Computed values

monoclinic NaVH2P2O8 [C2/c, No. 15]
functional: r2SCAN+U
EFG tensor eigenvalue V_zz for Na: -1.56 ×10²¹ V/m²
asymmetry parameter of the electric field gradient at Na: 0.26
abs(C_Q) for Na: 3.93 MHz
highest Na NQR frequency: 1.99 MHz
EFG tensor eigenvalue V_zz for V: -7.27 ×10²¹ V/m²
asymmetry parameter of the electric field gradient at V: 0.16

triclinic Sn2Pd13 [P-1, No. 2]
functional: r2SCAN
EFG tensor eigenvalue V_zz for Sn: 1.11 ×10²¹ V/m²
asymmetry parameter of the electric field gradient at Sn: 0.99

tetragonal Ga4Pd8La [I4/mmm, No. 139]
functional: r2SCAN
average Bader volume of La: 19.5 Å³
average Bader volume of Pd: 17.6 Å³
average Bader volume of Ga: 12.4 Å³

rhombohedral CdRb2P2O6 [R-3m, No. 166]
functional: HSE06
calculated band-gap energy: 5.02 eV

CaMg2Al9 [R-3m]
functional: r2SCAN
compression modulus: 68 GPa

BaPd5As2 [Immm]
functional: r2SCAN
average Bader volume of Ba: 24.4 Å³
average Bader volume of Pd: 18.6 Å³
average Bader volume of As: 16.9 Å³

orthorhombic SnInBa2Te5 [Cmc21, No. 36]
functional: r2SCAN+rVV10
E_f: -1.13 eV atom⁻¹

orthorhombic Ir2CoW [Cmcm, No. 63]
functional: r2SCAN
cell volume per atom: 13.7 A^3/atom

orthorhombic Rh2Ga4In12O15 [Pmn21, No. 31]
functional: r2SCAN
number of electrons in occupied 5s states per In atom: 0.9
In 5s-band center vs. VBM (occupied states): -4.56 eV
number of electrons in occupied 5p states per In atom: 1.2
In 5p-band center vs. VBM (occupied states): -3.12 eV
number of electrons in occupied 4s states per Ga atom: 0.5
Ga 4s-band center vs. VBM (occupied states): -6.81 eV

orthorhombic InLa6Ge2 [Immm, No. 71]
functional: r2SCAN
number of electrons in occupied 5d states per La atom: 2.1
centre of gravity of the occupied La 5d states with respect to the Fermi energy: -1.31 eV
number of electrons in occupied 4f states per La atom: 0.1
centre of gravity of the occupied La 4f states with respect to the Fermi energy: -1.06 eV
number of electrons in occupied 5s states per In atom: 1.2
centre of gravity of the occupied In 5s states with respect to the Fermi energy: -5.29 eV

arsenopyrite-type RuSbTe [P21/c, No. 14]
functional: r2SCAN
hole effective mass at 5 degrees from the direction perpendicular to the bc plane: 0.81 m0
m*_h,b: 0.85 m0
hole effective mass at 5° from the c axis: 1.8 m0

CsC2AsH6Se2 [C2/c]
functional: r2SCAN
band-gap shift per unit pressure: 27.6 meV/GPa
calculated band gap volume deformation potential: -0.24 eV
calculated dE_g^dir/d ln V: -0.24 eV
inverse volume compressibility: 8.8 GPa